Within PBE+D3, ordered AlAs0.5Sb0.5 [R3m, rhombohedral] is found to have a ΔEf of -0.30 eV per atom.
Within DFT (PBE), Na3TaSb2O9 [P-3m1, trigonal] (remark: doubtful: it includes the strain energy of another functional's geometry) is found to have a ΔEf of -1.85 eV per atom.
cobaltous chloride (CoCl2) [C2/m, monoclinic] was studied in rev-vdW-DF2 (remark: not the ground state), where its ΔEf equals -0.67 eV per atom. In experiments on CoCl2 (hexagonal, R-3m), the formation enthalpy is -312.5 kJ/mol (298 K).
SrSiCO [P3m1, trigonal] was studied in DFT-LDA, where its ΔEf equals -0.07 eV per atom.
Within DFT-LDA, stannous selenide (SnSe) [F-43m, cubic] is found to have a ΔEf of -0.03 eV per atom. Experimentally, SnSe (Pnma) has a formation enthalpy of -0.45966 eV/atom.
Within DFT (PBE), ErFe9Si4 [I4/mcm, tetragonal] is found to have a ΔEf of -0.39 eV per atom.
SrSc2TiO6 [Imm2, orthorhombic] was studied in DFT (PBEsol), where its ΔEf equals -3.31 eV per atom.
Within PET-OMat-S (machine-learned potential), AlNi2Cu2 [R-3m] is found to have a ΔEf of -0.14 eV per atom.
ordered In0.25Ga0.5Al0.25Sb [P1, triclinic] (P1 order with 67% unlike pairs) was studied in DFT (r2SCAN), where its ΔEf equals -0.23 eV per atom.
BaNiC2O6 [C2/m, monoclinic] was studied in PBE+U, where its ΔEf equals -2.15 eV per atom.
Within AM05, InAuAl2P4 [Pmm2, orthorhombic] (remark: doubtful: it includes the strain energy of another functional's geometry) is found to have a ΔEf of -0.18 eV per atom.
BaAu2 [P6/mmm, hexagonal] was studied in DFT (PBEsol), where its ΔEf equals -0.66 eV per atom.
Within DFT (PBE), NaNiS2 [C2/c, monoclinic] (remark: doubtful: it includes the strain energy of another functional's geometry) is found to have a ΔEf of -0.50 eV per atom.
Ti2Ni3C4 [P6_3/mmc, hexagonal] was studied in DFT (PBE), where its ΔEf equals -0.01 eV per atom.
Within DFT (PBE), BaCa2PbSe [P4/mmm, tetragonal] is found to have a ΔEf of -0.90 eV per atom.
Within DFT (PBEsol), Cu4HfS4 [I-42m] (remark: doubtful: it includes the strain energy of another functional's geometry) is found to have a ΔEf of -0.61 eV per atom.
CSi5 [P3m1] was studied in DFT (PBE), where its ΔEf equals 0.27 eV per atom.
CoCu [P-6m2, hexagonal] was studied in DFT (PBE), where its ΔEf equals 0.14 eV per atom.
Within DFT (PBE), HfNbSiGe [Pmmm, orthorhombic] is found to have a ΔEf of -0.34 eV per atom.
ordered Si0.5Ge0.125Sn0.375 [Cm, monoclinic] was studied in vdW-DF-cx (remark: doubtful: it includes the strain energy of another functional's geometry), where its ΔEf equals 0.14 eV per atom.
Ba2SnZrO6 [P4/mmm, tetragonal] was studied in DFT (PBE) (remark: doubtful: it includes the strain energy of another functional's geometry), where its ΔEf equals -2.75 eV per atom.
ZrNbMo2N4 [P2/m, monoclinic] was studied in DFT (PBEsol), where its ΔEf equals -0.96 eV per atom.
Within DFT (PBEsol), ordered Al1.5Ga0.5BN3 [P1, triclinic] is found to have a ΔEf of -1.18 eV per atom.
Within DFT (PBE), HfWO4 [P2_1, monoclinic] (remark: doubtful: it includes the strain energy of another functional's geometry) is found to have a ΔEf of -2.56 eV per atom.